We ran r²SCAN on Ti_Ga near the a-Al2O3/a-InGa3Zn2O8 interface (0.4 Å into the amorphous InGa3Zn2O8 from interface 1, at a site bonded to 4 O) (remark: one site in one model; shallow levels aren't counted) and found that its stable charge state across the a-InGa3Zn2O8 band gap is 1 e.